First-principles data

formula & symmetry & case & functional & remark & adsorption energy of NH3 on a metal or metalloid ion [eV] \\
\hline
Ni3Rh2O6 & C2/m & (131) surface, on: cation & r2SCAN+U & - & -1.67 \\
TiO2(B) & C2/m & (100) surface, on: cation & r2SCAN & - & -1.08 \\
monoclinic strontium platinum titanium oxide Sr6PtTi5O18 & C2/m & (10-1) surface, on: cation & r2SCAN & with the NH3 split & -0.91 \\
monoclinic Bi9AuNb4W4O36 & Pm & (010) surface, on: cation & r2SCAN & - & -1.72 \\